First-principles data

## RbSbSeTe in R3m
HSE results
calculated band gap: 1.26 eV

## A15 CoV₃, +1% biaxial strain in the (110) plane
HISS results
calculated band gap: 0.00 eV

## Co₃Mn₂Si in P6₃/mmc
SCAN results
calculated band gap: 0.00 eV

## CuAl2S3I in Cm
vdW-DF-C09 results
calculated band gap: 1.71 eV